* Hf2 Pt1 S4 Se2 (space group Cm): r2SCAN+D3(BJ) (remark: doubtful) mean electron mass 1.15 m_e
* CH2As4 (space group P1): HSE06+D3 mean electron mass 0.37 m_e